r2SCAN run on La2Al3I15 (R32) finished: magnetic moment = 0.00 μB/atom
r2SCAN run on La2UN3 (Immm) finished: shear modulus = 72.4 GPa, Young's modulus E = 183 GPa
r2SCAN run on NaEuMo2O8 (P-3m1) (remark: the magnetic order is undecided) finished: magnetic moment = 0.50 μB/atom
r2SCAN+U run on V2Rb3F9 (R3m) finished: ρ = 3.75 g cm⁻³, E_hull (compound itself excluded from the hull) = 38 meV/atom
r2SCAN+rVV10 run on GaO3C3N3 (Cm) finished: ρ = 2.32 g cm⁻³, E_hull (compound itself excluded from the hull) = 289 meV/atom, cohesive energy = 5.46 eV atom⁻¹
r2SCAN+U run on Cs3NiSiO5 (P1) finished: ρ = 4.32 g cm⁻³
r2SCAN run on CoLi2H7 (Fmm2) finished: ρ = 1.94 g cm⁻³, cohesive energy = 2.64 eV atom⁻¹
HSE06 run on KAg2As (I41/amd) finished: calculated lowest direct bandgap = 0.75 eV